DFT results

1. aqueous cleavage of the Si-O bond of Si(CH3)3-OSiH3 (a cluster model of a low-k organosilicate) by HF with acetic acid, with 3 extra waters treated explicitly, 1 mol L⁻¹ preassembled etchant, direct pathway involving no adduct: LC-ωPBE-D3(BJ)/SMD//B3LYP-D4 (remark: this method missed its lab check; the change with temperature is unreliable) base-10 logarithm of the per-bond Eyring rate in s⁻¹ at 80 °C and a pre-associated etchant concentration of 1 mol L⁻¹ -2.7
2. pair of neutral Li and Kr atoms in vacuum, collision: head-on, energy: CM frame, electronic state: lowest found: scalar-relativistic Hartree-Fock (remark: not checked against measurements) r_min(E = 1 eV) 2.023 angstrom, r_min(E = 3 eV) 1.692 angstrom, r_min(E = 10 eV) 1.360 angstrom, r_min(E = 30 eV) 1.048 angstrom, r_min(E = 100 eV) 0.713 angstrom, r_min(E = 300 eV) 0.4897 angstrom
3. 4H-SiC in P63mc, I on C's site, on the 2b site with 4 Si neighbours at a mean 1.88 Å: DD-RSH-CAM zero-phonon line energy E_ZPL for capture of a hole by the defect with charge +2 1.86 eV, Franck–Condon relaxation energy on hole trapping by the +2 charge state 0.40 eV, average phonon energy for hole capture in charge state +2 73 meV, lower bound on the Huang–Rhys factor S for hole capture in charge state +2 5.5, classical energy barrier for hole capture by multiphonon emission at charge +2 1.32 eV, free-to-bound emission peak (radiative hole capture, initial q = +2) 1.46 eV
4. low quartz (O2Si), N_O–Mg_Si complex, charge 0, spin 1/2, about C1 symmetry, nucleus: O with 2 Si at 1.62 to 1.64 Å, 2.71 Å from the atom with the most spin: r2SCAN on HSE06 geometries (remark: in a test radical the isotropic part was over 25% off the all-electron value) isotropic hyperfine parameter a for ¹⁷O -4.19 MHz, A_dip(¹⁷O) (A∥ = A_iso + 2A_dip) -1.45 MHz
5. the gas-phase dissociative electron attachment e⁻ + SiH3Me → SiH3 + CH3⁻: ωB97M-V//ωB97X-D3(BJ) (remark: not checked against measurements) thermochemical threshold at 0 K 3.76 eV
6. the gas-phase dissociative electron attachment e⁻ + POF3 → PF3 + O⁻: B2GP-PLYP-D3(BJ)//ωB97X-D3(BJ) (remark: not checked against measurements) thermochemical threshold at 0 K 4.13 eV
7. Al(111) (clean surface), Cl atom (in ClH2Si; bonded to Si, and to Al of the surface) of reacted SiH2Cl2 (split into ClH2Si (on Al) and Cl (on Al)), θ = 0.91 nm⁻²: r2SCAN ΔSCF on r2SCAN+rVV10 geometries (remark: its lab check passed, but had no case like this; other products may be lower) Cl 2p3/2 core-level binding energy (CLBE, Fermi-level reference, aligned to one measured peak) 199.37 eV
8. HF adsorbed on tetragonal MoSi2(110) with mixed Mo/Si termination: rev-vdW-DF2 d(F_ads–Mo_surf), shortest 2.49 angstrom, adsorbate F–H bond length 0.96 angstrom
9. Sc/Nb co-substituted Pca2₁ Hf0.5Zr0.5O2 (Sc on 12.5% of cation sites, Nb on 12.5% of cation sites), no applied stress, Hf12Zr12Sc4Nb4O64 quasirandom supercell (one configuration), homogeneous reversal via polar-spacer layer interchange: r2SCAN+rVV10 (remark: this method missed its lab check; another path to the same state is lower; real films switch at far lower fields) forward intrinsic coercive field (maximum-slope estimate from the switching path) 13.2 MV/cm, intrinsic E_c from the steepest slope of the path (backward) 13.5 MV/cm
10. the gas-phase dissociative electron attachment e⁻ + IrO2Br2 → IrO2Br + Br⁻: r2SCAN-D4//ωB97X-D3(BJ) (remark: not checked against measurements) thermochemical threshold at 0 K -2.04 eV
11. ruthenium at a Σ5 coincidence-site-lattice symmetric tilt boundary in fcc Ir, (210) plane and [001] tilt axis, 1.21 solute atoms/nm²: r²SCAN (remark: this method missed its lab check; the solute's site lies off the boundary plane) lowest segregation energy E_seg,min with respect to the most stable solute site in bulk Ir (negative if bound) -0.01 eV
12. gaseous Pd(allyl), name: (allyl)palladium: ωB97X-D3(BJ) vibrational zero-point energy 1.873 eV
13. cyclic CH2CHCHCHCHCH adsorbed on the Cu(111) surface: rev-vdW-DF2 d(C_ads–Cu_surf), shortest 2.16 angstrom, longest intra-adsorbate C-C bond length 1.51 angstrom
14. AsNb in I41md, free-standing (100) slab, 1.21 nm thick,, d = 7 ML, current parallel to [001], T = 300 K: PBEsol + non-self-consistent spin-orbit coupling on rescaled r2SCAN geometries (remark: not checked against measurements; functionals differ widely on its moments) ballistic conductance divided by width (G_b/W) 2.03 G₀/nm, ballistic Landauer conductance per cross-sectional area G/A 0.131 ×10¹⁵ S/m², ballistic conductance per unit area relative to bulk 6.52, conductivity relative to bulk at the same constant relaxation time 4.02
15. gas-phase reaction Rh(acac)3 → Rh(acac)2(CH3) + CH3C(O)CHCO, acac: acetylacetonate: rev-vdW-DF2//PBE0-D3(BJ) (remark: the same calculation in ωB97M-V missed its lab check on main-group barriers; a bond opens before this saddle, over an unknown barrier) activation enthalpy ΔH‡ at 298 K, one step 212.7 kJ mol⁻¹
16. wet-etch reaction in which liquid water breaks the Ge-Ge bond of germanium modeled as a Ge(GeH3)2(OH)-GeH3 cluster, +3 explicit H2O, pure H2O, direct, no adduct: LC-ωPBE-D3(BJ)/SMD//B3LYP-D4 (remark: this method missed its lab check; no saddle was found, so a constrained structure stands in for it) free energy of activation for step 1 (Ge-Ge bond rupture with Ge-O bond formation) relative to the separate reactants at 25 °C 160.1 kJ mol⁻¹
17. Nb in Im-3m, freestanding nanowire (growth direction [111], diameter 0.49 nm), 3-atom repeat unit: PBEsol on rescaled r2SCAN geometries (remark: functionals differ widely on its moments) largest atomic moment, m_max 0.00 Bohr magnetons
18. rhombohedral LaAlO3 in R-3c, F migration by the interstitial mechanism, path: the lowest for long-range travel, charge -1: HSE (remark: rough, as the host's stress is far from linear; a rival form or path lies close; depends on the cell's size; not checked against measurements) ΔV_m (> 0 if the migration barrier rises under compression) 5.8 Å^3, rate of change of the diffusion barrier with equibiaxial tensile strain in the (001) plane -452 meV/%, min. dE_m/dε over orientations (uniaxial stress ∥ [100], tensile ε > 0) -221 meV/%, max. dE_m/dε over orientations (uniaxial stress ∥ [100], tensile ε > 0) 62 meV/%
19. bare C54 TiSi2(001) surface, reaction RuCpEt(CO)2 → Ru(C5H5)Et(CO)* + CO* (RuCpEt(CO)2 = dicarbonyl(cyclopentadienyl)(ethyl)ruthenium), 1.57 nm² supercell, gas pressure 10 Pa: transition-state theory on r2SCAN+rVV10 (remark: this method missed its lab check on sticking probabilities; a higher saddle may lie on the way; includes a rearrangement of the surface; other bonds change too; the adsorbed molecule has a nearly broken bond; the product can fall back, so it assumes a further step that takes 1 s; the slab has a lower form) log10(r_net / s⁻¹) per site at 150 °C, competing reactions neglected 0.0, log10(r_net / s⁻¹) per site at 250 °C, competing reactions neglected 0.0, log10(r_net / s⁻¹) per site at 350 °C, competing reactions neglected -0.1, log10(r_net / s⁻¹) per site at 450 °C, competing reactions neglected -0.1
20. clean CoSi2(111) with the surface stacking sequence Si/Co/Si, N atom (bonded to 2 C and Sn, and to Si of the surface; N-C 1.48 to 1.49 Å, N-Sn 2.33 Å, N-surface Si 1.94 Å) of intact adsorbed Sn(NMe2)4, θ = 0.91 nm⁻²: RPBE ΔSCF on r2SCAN+rVV10 geometries (remark: its lab check passed, but had no case like this; partly dissociated, with a bond stretched by over 18%; at best metastable, as a reacted form is lower) N 1s core-level binding energy (CLBE, Fermi-level reference, aligned to one measured peak) 399.18 eV
21. SZn in P63mc, I3 (T2) fault on the (0001) plane, repeat distance 50 Å: r²SCAN (remark: not checked against measurements; a shift away from the gap comes only from the repetition) calculated BGN 0.011 eV, valence band edge shift with respect to the perfect crystal -0.001 eV, CBM shift relative to the perfect crystal -0.013 eV
22. NiAl in Pm-3m, Ar trapped at a vacancy of Al, Ar next to 8 Ni and 6 Al: r²SCAN net Bader charge of argon -0.22 e, Ar Bader volume 14.3 Å^3
23. antipolar Pbca-HfO2 with 3.12% of the host cations replaced by calcium and 1.56% of the oxygen sites left vacant to compensate, epitaxial constraint: polar phase (111), biaxial strain -2%, orientation of lowest energy for this phase, 1 SQS, Hf31CaO63: r2SCAN+rVV10 mean Bader charge on Ca atoms 1.57 e, mean Bader charge on Hf atoms 2.72 e, mean Bader charge on O atoms -1.36 e
24. a-GeO2, reaction Ge-O + HF → Ge-F + H-O of one molecule with one Ge-O bond, one bond chosen as representative, 1.75 Å long, coordination 4 O at the attacked Ge and 2 Ge at the leaving O, angle at that O 132°: rev-vdW-DF2 on r2SCAN+rVV10 geometries (remark: not checked against measurements; a learned potential made the glass) ΔE(free molecule + empty glass → pre-reaction complex) -0.32 eV
25. amorphous InGaZnO_x (In/Ga/Zn molar ratio 1/1/2), O atom (neighbours Ga at 1.84 Å (which has 5 O), Zn at 1.96 Å (4 O), In at 2.09 Å (6 O)), pristine structure from quench run 1: LAK ΔSCF on r2SCAN geometries (remark: not checked against measurements; a learned potential made the glass) oxygen 1s core-level binding energy minus its mean value in the film without defects -0.25 eV
26. adsorbed SiF4 on Si-terminated tetragonal WSi2(112): rev-vdW-DF2 adsorbate F–Si bond length 1.57 angstrom
27. P6_3mc ZnO, (0001) film, ε_xx = ε_yy = -1%: r²SCAN (remark: not checked against measurements) static dielectric constant perpendicular to c at fixed strain 8.64, static dielectric constant parallel to c at constant strain, ε_∥^S 9.43
28. pair of neutral P and Cu atoms in vacuum, lowest-lying state found, measured from the free-atom dissociation limit: scalar-relativistic ωB97M-V (remark: not checked against measurements) interatomic potential energy U(r) at r = 1.1 Å 35.25 eV, interatomic potential energy U(r) at r = 1.2 Å 21.91 eV, interatomic potential energy U(r) at r = 1.3 Å 13.24 eV, interatomic potential energy U(r) at r = 1.4 Å 7.485 eV, interatomic potential energy U(r) at r = 1.5 Å 3.669 eV, interatomic potential energy U(r) at r = 1.6 Å 1.176 eV
29. gas-phase dissociative ionization e⁻ + [Cu(iPr-amd)]2 → Cu(iPr-amd)⁺ + Cu(iPr-amd) + 2 e⁻, iPr-amd: N,N'-diisopropylacetamidinato: r2SCAN-D4//ωB97X-D3(BJ) (remark: not checked against measurements) thermochemical threshold at 0 K 11.27 eV
30. aqueous half-reaction [NiCl3(H2O)3] + e⁻ ⇌ [NiCl3(H2O)3]⁻: ωB97M-V/C-PCM//B3LYP-D4 with no outer waters and a literature proton hydration energy (remark: the same calculation in ωB97M-V/SMD missed its lab check; spin-contaminated) standard redox potential (vs. SHE) 2.52 V
31. an interstitial O2 molecule in amorphous In-Ga-Zn oxide (In:Ga:Zn = 1:3:2), at a site beside a void where it rests at charge 0 as a triplet O2 molecule, with O bonded to In at 2.39 Å, and O bonded to Zn at 2.41 Å: HSE (remark: a learned potential made the glass; not checked against measurements, and a related check on crystals missed; one site in one model) (0/2-) charge transition level below the CBM 1.06 eV, (0/-) charge transition level below the CBM 1.26 eV, (-/2-) charge transition level below the CBM 0.86 eV
32. Ni substituting for Al at the Σ5 (210)[001] symmetric tilt grain boundary in L12 Al3Sc, one solute atom per 1.12 nm²: r²SCAN (remark: not checked against measurements) energy change on moving the solute from a substitutional site in bulk Al3Sc to the most stable segregation site -0.96 eV